## the gas-phase reaction Hf(CH3)2Cp2 + HOSiH2OSiH2OH → Hf(OSiH2OSiH2OH)(CH3)Cp2 + CH4, second reactant: a molecular model of a pair of neighbouring silanols; surface modeled: silica
ωB97M-V//ωB97X-D3(BJ) results
Eckart tunneling factor at the highest transition state (100 °C): 1.1
Eckart tunneling factor at the highest transition state (200 °C): 1.1
Eckart tunneling factor at the highest transition state (300 °C): 1
Eckart tunneling factor at the highest transition state (400 °C): 1

## gas-phase reaction Al(CH3CH(CH2)CH3)2F → Al(CH3CH(CH2)CH3)(CH3CHCH2)F + CH3
a collision-limit estimate on ωB97M-V//PBE0-D3(BJ) with Lindemann falloff results
remark: not checked against measurements
log10 of an upper bound on the rate constant in s⁻¹ (300 °C, in 100 Pa of N2): -10.8

## amorphous HfO2 with 6.7 OH per nm², ethanol adsorbed, 1.19 nm² cell
transition-state theory on r²SCAN+rVV10 results
remark: not checked against measurements; one patch of a glass that a learned potential made
Arrhenius activation energy of molecular desorption (250 °C): 1.10 eV
log10 of the prefactor of molecular desorption in s⁻¹ (250 °C): 17.5
log10 of the rate constant of molecular desorption in s⁻¹ (150 °C): 4.4
log10 of the rate constant of molecular desorption in s⁻¹ (250 °C): 7.0
log10 of the rate constant of molecular desorption in s⁻¹ (350 °C): 8.6
log10 of the rate constant of molecular desorption in s⁻¹ (450 °C): 9.8

## gas-phase ion-pair formation e⁻ + MeSO3H → CH3SO2⁺ + OH⁻ + e⁻, parent molecule: methanesulfonic acid
ωB97M-V//ωB97X-D3(BJ) results
remark: not checked against measurements
thermochemical threshold energy at 0 K: 10.79 eV